Computed values

| Formula | Symmetry | Theory | Result |
|---|---|---|---|
| YMgAuO3 | R3m | PET-MAD, harmonic, on a structure that the potential relaxed and DFT didn't | lowest zone-center optical phonon frequency (MLIP, imaginary shown as negative) 79 cm⁻¹; highest Γ-point phonon frequency without LO-TO splitting (machine-learning potential) 666 cm⁻¹; MLIP-predicted frequency of the softest cell-doubling mode (negative for an unstable mode) 31 cm⁻¹; most negative phonon frequency (MLIP, 0 if no imaginary modes) 0 cm⁻¹; highest phonon wavenumber calculated with a machine-learning force field 689 cm⁻¹; average vibrational frequency calculated with a machine-learned force field 313 cm⁻¹ |
| Al<sub>2</sub>TeS<sub>5</sub> | C2/m, no. 12 | a learned potential, harmonic, on a structure that the potential relaxed and DFT didn't | lowest zone-center optical phonon frequency (MLIP, imaginary shown as negative) -30 cm⁻¹; highest Γ-point phonon frequency without LO-TO splitting (machine-learning potential) 505 cm⁻¹; MLIP-predicted frequency of the softest cell-doubling mode (negative for an unstable mode) -47 cm⁻¹; most negative phonon frequency (MLIP, 0 if no imaginary modes) -47 cm⁻¹; highest phonon wavenumber calculated with a machine-learning force field 525 cm⁻¹ |
| V<sub>2</sub>BaO<sub>2</sub>F<sub>8</sub> | P6, no. 168 | a learned potential, harmonic, on a structure that the potential relaxed and DFT didn't | lowest zone-center optical phonon frequency (MLIP, imaginary shown as negative) 31 cm⁻¹; highest Γ-point phonon frequency without LO-TO splitting (machine-learning potential) 1093 cm⁻¹; MLIP-predicted frequency of the softest cell-doubling mode (negative for an unstable mode) 17 cm⁻¹; most negative phonon frequency (MLIP, 0 if no imaginary modes) 0 cm⁻¹; highest phonon wavenumber calculated with a machine-learning force field 1093 cm⁻¹; average vibrational frequency calculated with a machine-learned force field 313 cm⁻¹ |
| TaSi | P2<sub>1</sub>3, no. 198 | PET-MAD, harmonic, on a structure that the potential relaxed and DFT didn't | lowest zone-center optical phonon frequency (MLIP, imaginary shown as negative) 110 cm⁻¹; highest Γ-point phonon frequency without LO-TO splitting (machine-learning potential) 420 cm⁻¹; MLIP-predicted frequency of the softest cell-doubling mode (negative for an unstable mode) 74 cm⁻¹; most negative phonon frequency (MLIP, 0 if no imaginary modes) 0 cm⁻¹; highest phonon wavenumber calculated with a machine-learning force field 420 cm⁻¹; average vibrational frequency calculated with a machine-learned force field 221 cm⁻¹ |